When a shorted capacitor of wurtzite Al0.67Sc0.33N (0001) between W(110) electrodes (8 cation planes thick, ordered alloy with zigzag chains of the rarer cation, bcc W strained to fit the film, abrupt single-domain model, with 1/3 N removed for each outermost cation at its top interface, polarized toward the top interface, at the interface that the polarization points toward) is calculated with r2SCAN+rVV10 (remark: not checked against measurements), the number of contacts from film Al to electrode W, normalized by interface area is 21.7 per nm², the closest Al(film)···W(electrode) contact is 2.63 Å, the mean separation of film Al and electrode W atoms in contact across the interface is 2.94 Å, the number of contacts from film Sc to electrode W, normalized by interface area is 18.1 per nm², the closest Sc(film)···W(electrode) contact is 2.66 Å and the mean separation of film Sc and electrode W atoms in contact across the interface is 3.46 Å. We ran r2SCAN+rVV10 on a short-circuited WN(0001)/Al0.86B0.14N(0001)/WN(0001) capacitor with a wurtzite film and W-terminated electrodes (8 cation planes thick, ordered alloy with zigzag chains of the rarer cation, NiAs-type WN strained to fit the film, single domain, at the interface that the polarization points toward) (remark: not checked against measurements; the electrode is strained by up to 5.5%; an interface reacted) and found that its number of contacts from film Al to electrode W, normalized by interface area is 28.7 per nm², its closest Al(film)···W(electrode) contact is 2.72 Å and its mean separation of film Al and electrode W atoms in contact across the interface is 2.99 Å.